Calculations on Mg4Al6O12Se in I-43m with TDDFT on the F centre (PBE0, in an embedded cluster) yield a band-averaged optical absorption energy of the F centre calculated with TD-DFT of 3.12 eV, a photon energy hν of the lowest F-centre band component (TDDFT) of 3.121 eV and a TD-DFT splitting of the F-centre absorption band of 0.00 eV.
Calculations on tetragonal K3Ca2Cl7 in I4/mmm with TDDFT on the F centre (PBE0, in an embedded cluster) yield a band-averaged optical absorption energy of the F centre calculated with TD-DFT of 2.26 eV, a photon energy hν of the lowest F-centre band component (TDDFT) of 2.13 eV and a TD-DFT splitting of the F-centre absorption band of 0.39 eV.